Simulation summary

## Y₂W₂Si₂C (space group C2/m)
DFT-r2SCAN results
interband ε2 at 3 eV: 13
interband ε2 at 5 eV: 9.7

## intermetallic Y₅Zr₃ (space group Cmmm)
DFT-r2SCAN results
interband ε2 at 0.5 eV: 95
interband ε2 at 0.75 eV: 56
interband ε2 at 1 eV: 37
interband ε2 at 1.25 eV: 27
interband ε2 at 1.5 eV: 22
interband ε2 at 2 eV: 17

## intermetallic Ba₆PdPtIn (space group P312)
DFT-r2SCAN results
interband ε2 at 0.5 eV: 46
interband ε2 at 0.75 eV: 36
interband ε2 at 1 eV: 19
interband ε2 at 1.25 eV: 18
interband ε2 at 1.5 eV: 15
interband ε2 at 2 eV: 8.5

## intermetallic Ba₂Pd₅In₄ (space group Fmmm)
DFT-r2SCAN results
interband ε2 at 0.5 eV: 77
interband ε2 at 0.75 eV: 67
interband ε2 at 1 eV: 37
interband ε2 at 1.25 eV: 22
interband ε2 at 1.5 eV: 15
interband ε2 at 2 eV: 10

## Y8PdGe3Te4 (space group R-3m)
r2SCAN+rVV10 results
interband ε2 at 3 eV: 10
interband ε2 at 5 eV: 9.5

## barium iron gallium oxide Ba₃Fe₂GaO₉ (space group P3̄m1)
r2SCAN+U results
interband ε2 at 0.5 eV: 23
interband ε2 at 0.75 eV: 11
interband ε2 at 1 eV: 12
interband ε2 at 1.25 eV: 8.8
interband ε2 at 1.5 eV: 6.6
interband ε2 at 2 eV: 3.5

## yttrium ruthenium rhodium silicide Y₂RuRh₃Si₄ (space group P4̄m2)
DFT-r2SCAN results
interband ε2 at 3 eV: 9.7
interband ε2 at 5 eV: 7.5

## barium platinum arsenide BaPtAs (space group P2₁3)
r2SCAN+rVV10 results
interband ε2 at 0.5 eV: 45
interband ε2 at 0.75 eV: 39
interband ε2 at 1 eV: 15
interband ε2 at 1.25 eV: 10
interband ε2 at 1.5 eV: 10
interband ε2 at 2 eV: 12

## intermetallic Ca₅Zn₄Al (space group P4/mmm)
DFT-r2SCAN results
interband ε2 at 3 eV: 6.0
interband ε2 at 5 eV: 4.0

## intermetallic CuAuZn₄ (space group C2/m)
DFT-r2SCAN results
interband ε2 at 0.5 eV: 86
interband ε2 at 0.75 eV: 40
interband ε2 at 1 eV: 29
interband ε2 at 1.25 eV: 23
interband ε2 at 1.5 eV: 21
interband ε2 at 2 eV: 10

## lanthanum zirconium niobium nitride LaZrNbN₃ (space group P2₁/m)
DFT-r2SCAN results
interband ε2 at 0.5 eV: 32
interband ε2 at 0.75 eV: 18
interband ε2 at 1 eV: 15
interband ε2 at 1.25 eV: 11
interband ε2 at 1.5 eV: 13
interband ε2 at 2 eV: 9.1

## BaMgRhIn3 (space group Pmma)
DFT-r2SCAN results
interband ε2 at 0.5 eV: 38
interband ε2 at 0.75 eV: 34
interband ε2 at 1 eV: 32
interband ε2 at 1.25 eV: 29
interband ε2 at 1.5 eV: 21
interband ε2 at 2 eV: 18